First-principles data

Crystal; Space group; Case; Theory; Remark; Result
monoclinic PbSn4Te5; C2/m; Sb_Sn center (site 2 of 2), 1 out of 12; SCAN+rVV10; doubtful: it includes the strain energy of another functional's geometry; ΔE_sub 0.78 eV
tetragonal Sr4BiP2; I-42d; -; HSE03; -; "DOS within ~0.4 eV of E_F 0.672 states/eV per atom; Voigt–Reuss–Hill shear modulus 11.80 GPa; VRH-averaged elastic modulus E 31.63 GPa; elastic stiffness coefficient c11 61.06 GPa; elastic stiffness coefficient c12 22.37 GPa; elastic stiffness coefficient c13 12.47 GPa"
tetragonal YZr4Ru5 (101) surface; P4/mmm; slab thickness = 9.6 Å; HSE06 hybrid DFT; doubtful: it includes the strain energy of another functional's geometry; surface formation energy 2.53 J m-2
Na2PdCl6; -; neutral Na_Pd center in a sheet, supercell of 36 atoms; r2SCAN meta-GGA; -; electron work function 7.95 eV